DFT results

Hf$_2$P$_2$S [P-3m1, no. 164] by PBE -> volume per atom 19.2 A^3/atom
ordered Mg$_{0.5}$Hg$_{0.5}$Se$_{0.25}$Te$_{0.75}$ [Pmm2, no. 25] by PBE -> volume per atom 33.8 A^3/atom